Q: What does optB88-vdW//rev-vdW-DF2 give for the reaction of gaseous Ti(C6H6)2 with 2 SiH3Cl(g) to give solid TiSi2, 2 C6H6(g), 2 H2(g) and 2 HCl(g) (remark: this method missed its lab check, putting depositions too far uphill)?
A: The electronic reaction energy is -0.08 eV, the reaction free energy with each gas at 1 bar (200 °C) is -1.77 eV, the reaction free energy with each gas at 1 bar (300 °C) is -2.11 eV and the reaction free energy with each gas at 1 bar (400 °C) is -2.45 eV.

Task: estimate the RPBE//rev-vdW-DF2 result for the reaction 22/5 Ti5Si3(s) + Si2Cl6(g) → 19/5 Ti5Si4(s) + 3 TiCl2(s) (remark: not checked against measurements).
Answer: electronic reaction energy -2.83 eV, reaction free energy with each gas at 1 bar (200 °C) -1.30 eV, reaction free energy with each gas at 1 bar (300 °C) -1.00 eV and reaction free energy with each gas at 1 bar (400 °C) -0.70 eV

Q: What does rev-vdW-DF2 give for the reaction 21/2 [AlH(CH3)2]2(g) + 9/4 [CuCl]4(g) → Cu9Al4(s) + 8 Al(CH3)3(g) + 9 Al(CH3)2Cl(g) + 21/2 H2(g) (remark: this method missed its lab check, putting depositions too far uphill)?
A: The electronic reaction energy is -7.94 eV, the reaction free energy with each gas at 1 bar (200 °C) is -18.49 eV, the reaction free energy with each gas at 1 bar (300 °C) is -20.51 eV and the reaction free energy with each gas at 1 bar (400 °C) is -22.54 eV.

Q: What does rev-vdW-DF2 give for the reaction Co(EtCp)2(g) + 28 N2O(g) → Co(s) + 14 CO2(g) + 9 H2(g) + 28 N2(g) (remark: this method missed its lab check, putting depositions too far uphill)?
A: The electronic reaction energy is -62.42 eV, the reaction free energy with each gas at 1 bar (200 °C) is -79.85 eV, the reaction free energy with each gas at 1 bar (300 °C) is -82.89 eV and the reaction free energy with each gas at 1 bar (400 °C) is -86.00 eV.

Q: What does RPBE//rev-vdW-DF2 give for the reaction 3 Cu(s) + Al(CH3)3(g) → Cu3Al(s) + 3/4 C(s) + 9/4 CH4(g) (remark: this method missed its lab check, putting depositions too far uphill)?
A: The electronic reaction energy is -1.89 eV, the reaction free energy with each gas at 1 bar (200 °C) is -2.24 eV, the reaction free energy with each gas at 1 bar (300 °C) is -2.31 eV and the reaction free energy with each gas at 1 bar (400 °C) is -2.38 eV.

Task: estimate the optB88-vdW//rev-vdW-DF2 result for the reaction 5 Ti(CH3CH(CH3)O)4(g) + 3 SiH3CH3(g) → Ti5Si3(s) + 20 CH3C(CH3)O(g) + 3/2 C2H4(g) + 16 H2(g) (remark: this method missed its lab check, putting depositions too far uphill).
Answer: electronic reaction energy 33.69 eV, reaction free energy with each gas at 1 bar (200 °C) 8.72 eV, reaction free energy with each gas at 1 bar (300 °C) 4.35 eV and reaction free energy with each gas at 1 bar (400 °C) -0.04 eV

Task: estimate the rev-vdW-DF2 result for the reaction HfCl4(g) + 3/2 (CH3)3CNH2(g) → HfN(s) + CH3C(CH2)CH3(g) + 1/2 CH3C(CH3)NH(g) + 1/4 C2H4(g) + 4 HCl(g) (remark: this method missed its lab check, putting depositions too far uphill).
Answer: electronic reaction energy 4.25 eV, reaction free energy with each gas at 1 bar (200 °C) 1.60 eV, reaction free energy with each gas at 1 bar (300 °C) 1.16 eV and reaction free energy with each gas at 1 bar (400 °C) 0.71 eV

Q: What does r2SCAN+rVV10//rev-vdW-DF2 give for the reaction 54/5 CuAl(s) + Al(CH3CH(CH2)CH3)3(g) → 6/5 Cu9Al4(s) + 7/4 Al4C3(s) + 27/4 CH4(g) (remark: this method missed its lab check, putting depositions too far uphill)?
A: The electronic reaction energy is -3.94 eV, the reaction free energy with each gas at 1 bar (200 °C) is -7.87 eV, the reaction free energy with each gas at 1 bar (300 °C) is -8.57 eV and the reaction free energy with each gas at 1 bar (400 °C) is -9.25 eV.